Computed values

Calculations on B_C–V_C in 4H-SiC [P63mc] (4H polytype, charge 0, spin 1/2, on the quasi-cubic site of C and the quasi-cubic site of C, about C1 symmetry, nucleus: C with 4 Si at 1.85 to 1.89 Å, 1.85 Å from the atom with the most spin) with r2SCAN on HSE06 geometries (remark: in a test radical the isotropic part was over 25% off the all-electron value) yield a carbon-13 contact hyperfine coupling of 29.4 MHz and an anisotropic ¹³C HFC A_aniso (A∥ = A_iso + 2A_aniso) of 3.63 MHz.
Calculations on a vacancy of C next to interstitial H in C [Fd-3m] (charge -2, spin 1/2, about Cs symmetry, nucleus: C with 4 C at 1.53 to 1.55 Å, 2.43 Å from the atom with the most spin, mean of 4 alike) with DD-PBE0 on HSE06 geometries yield a carbon-13 contact hyperfine coupling of 20.1 MHz, an anisotropic ¹³C HFC A_aniso (A∥ = A_iso + 2A_aniso) of 2.62 MHz and a spin-up minus spin-down electron count in the atom's Voronoi cell of 0.020 electrons.